Simulation summary

Compound, Symmetry, Functional, Electron Frohlich coupling, Electron polaron binding [meV], Electron polaron mass [m_e], Mean longitudinal polar phonon [meV]
SnGeSe2, "Pmc21, no. 26", r2SCAN+rVV10 and r2SCAN, 0.471, 9.9, 0.31, 21